Computed values

When tetragonal CsKClI (space group #123) (P = 2 GPa) is calculated with WC, the volume is 40.2 Å³ per atom.
We ran DFT-LDA on RuWO5 (space group Amm2) (-0.75% biaxial strain in the (100) plane) and found that its density of states at the Fermi level is 0.254 states/eV per atom.
When cubic Fe2Ta (space group #227) (constrained to the ZrFe2 lattice) is calculated with r2SCAN meta-GGA, the net moment is 1.52 μB per atom.
We ran rev-vdW-DF2 on ScInH2F2 (space group R3m) and found that its hole mass (harmonic mean over directions) is 0.613 m_e.